compound	case	functional	remark	result
TiN(111) surface with a full O monolayer at bulk-continuation N sites, one in three O present as O-H	trimethylaluminium adsorbed, lateral cell area: 0.93 nm²	transition-state theory on rev-vdW-DF2//r2SCAN+rVV10	not checked against measurements	Arrhenius E_a for molecular desorption at 250 °C 1.36 eV; decadic logarithm of the molecular desorption rate constant in s⁻¹ at 150 °C 3.1; decadic logarithm of the molecular desorption rate constant in s⁻¹ at 250 °C 6.2; decadic logarithm of the molecular desorption rate constant in s⁻¹ at 350 °C 8.3; decadic logarithm of the molecular desorption rate constant in s⁻¹ at 450 °C 9.8
clean Mo(110)	bis(acetylacetonato)dioxomolybdenum adsorbed on a full inhibitor layer of (dimethylamino)trimethylsilane (bound by SiMe3(NMe2) → SiC5H14N* + ½ H2; 2.0 per nm²), less one molecule per cell,, lateral cell area: 1.54 nm²	transition-state theory on r2SCAN+rVV10	not checked against measurements; with estimated vibrations	Arrhenius E_a for molecular desorption at 250 °C 5.83 eV; log10 A (s⁻¹), molecular desorption, 250 °C 22.2; decadic logarithm of the molecular desorption rate constant in s⁻¹ at 150 °C -47.3; decadic logarithm of the molecular desorption rate constant in s⁻¹ at 250 °C -34.0; decadic logarithm of the molecular desorption rate constant in s⁻¹ at 350 °C -25.0
bare W(110)	bis(ethylcyclopentadienyl)ruthenium adsorbed on a full inhibitor layer of pyridine (bound by pyridine → C5H4N* + ½ H2; 4.7 per nm²), less one molecule per cell,, 1.48 nm² cell	transition-state theory on rev-vdW-DF2//r2SCAN+rVV10	not checked against measurements; with estimated vibrations	Arrhenius E_a for molecular desorption at 250 °C 0.97 eV; decadic logarithm of the molecular desorption rate constant in s⁻¹ at 150 °C 6.6; decadic logarithm of the molecular desorption rate constant in s⁻¹ at 250 °C 8.9; decadic logarithm of the molecular desorption rate constant in s⁻¹ at 350 °C 10.4
non-crystalline Si3N4 with 4.3 surface NH2 and 4.3 surface NH per square nanometer	HfCl4 adsorbed on a full inhibitor layer of benzotriazole (bound by benzotriazole + NH2* → C6H4N3* + NH3; 3.4 per nm²), less one molecule per cell,, lateral cell area: 1.16 nm²	transition-state theory on ωB97M-V//r2SCAN+rVV10	not checked against measurements; one patch of a glass that a learned potential made; the slab has a lower form; with estimated vibrations	Arrhenius E_a for molecular desorption at 250 °C 1.58 eV; decadic logarithm of the molecular desorption rate constant in s⁻¹ at 150 °C 0.0; decadic logarithm of the molecular desorption rate constant in s⁻¹ at 250 °C 3.6; decadic logarithm of the molecular desorption rate constant in s⁻¹ at 350 °C 6.0
dried non-crystalline SiO2 featuring exposed, strained Si sites and free OH groups at an areal density of 1.4 nm⁻²	SiH4 adsorbed, lateral cell area: 1.45 nm²	transition-state theory on HSE06-D3(BJ)//r2SCAN+rVV10	not checked against measurements; one patch of a glass that a learned potential made; the slab has a lower form	Arrhenius E_a for molecular desorption at 250 °C 0.29 eV; decadic logarithm of the molecular desorption rate constant in s⁻¹ at 150 °C 10.4; decadic logarithm of the molecular desorption rate constant in s⁻¹ at 250 °C 11.1; decadic logarithm of the molecular desorption rate constant in s⁻¹ at 350 °C 11.6; decadic logarithm of the molecular desorption rate constant in s⁻¹ at 450 °C 11.9
clean Ru(0001)	HfCl4 adsorbed on a full inhibitor layer of butylamine (bound by BuNH2 → C4H10N* + ½ H2; 2.5 per nm²), lateral cell area: 1.57 nm²	transition-state theory on r2SCAN+rVV10	not checked against measurements; with estimated vibrations	Arrhenius E_a for molecular desorption at 250 °C 0.97 eV; log10 A (s⁻¹), molecular desorption, 250 °C 17.6; decadic logarithm of the molecular desorption rate constant in s⁻¹ at 150 °C 6.0; decadic logarithm of the molecular desorption rate constant in s⁻¹ at 250 °C 8.2; decadic logarithm of the molecular desorption rate constant in s⁻¹ at 350 °C 9.7
a-Al2O3 with an OH site density of 7.2 sites/nm²	MoOCl4 adsorbed on a full inhibitor layer of acetic acid (bound by AcOH + OH* → C2H3O2* + H2O; 5.4 per nm²), less one molecule per cell,, lateral cell area: 1.11 nm²	transition-state theory on r2SCAN+rVV10	not checked against measurements; one patch of a glass that a learned potential made; the reference layer relaxed to a lower form; the slab has a lower form; with estimated vibrations	Arrhenius E_a for molecular desorption at 400 °C 0.90 eV; log10 A (s⁻¹), molecular desorption, 400 °C 16.7; decadic logarithm of the molecular desorption rate constant in s⁻¹ at 250 °C 8.0; decadic logarithm of the molecular desorption rate constant in s⁻¹ at 400 °C 9.9; decadic logarithm of the molecular desorption rate constant in s⁻¹ at 550 °C 11.1
a-HfO2 with an OH site density of 6.7 sites/nm²	imidazole adsorbed, lateral cell area: 1.19 nm²	transition-state theory on HSE06-D3(BJ)//r2SCAN+rVV10	not checked against measurements; one patch of a glass that a learned potential made	Arrhenius E_a for molecular desorption at 250 °C 1.45 eV; decadic logarithm of the molecular desorption rate constant in s⁻¹ at 150 °C 0.4; decadic logarithm of the molecular desorption rate constant in s⁻¹ at 250 °C 3.7; decadic logarithm of the molecular desorption rate constant in s⁻¹ at 350 °C 5.9; decadic logarithm of the molecular desorption rate constant in s⁻¹ at 450 °C 7.5
AlN(0001), with NH2 on three in four of the top Al atoms and NH3 on the rest	aniline adsorbed, 1.00 nm² cell	transition-state theory on optB88-vdW//r2SCAN+rVV10	not checked against measurements; the polar slab has an unscreened field	Arrhenius E_a for molecular desorption at 250 °C 0.63 eV; decadic logarithm of the molecular desorption rate constant in s⁻¹ at 150 °C 9.1; decadic logarithm of the molecular desorption rate constant in s⁻¹ at 250 °C 10.6; decadic logarithm of the molecular desorption rate constant in s⁻¹ at 350 °C 11.6; decadic logarithm of the molecular desorption rate constant in s⁻¹ at 450 °C 12.2
clean Cu(111)	HfCl4 adsorbed on a full inhibitor layer of hexafluoroacetylacetone (enol) (bound by Hhfac → C5HO2F6* + ½ H2; 2.7 per nm²), less one molecule per cell,, lateral cell area: 1.48 nm²	transition-state theory on optB88-vdW//r2SCAN+rVV10	not checked against measurements; with estimated vibrations	Arrhenius E_a for molecular desorption at 250 °C 0.79 eV; decadic logarithm of the molecular desorption rate constant in s⁻¹ at 150 °C 7.4; decadic logarithm of the molecular desorption rate constant in s⁻¹ at 250 °C 9.2; decadic logarithm of the molecular desorption rate constant in s⁻¹ at 350 °C 10.4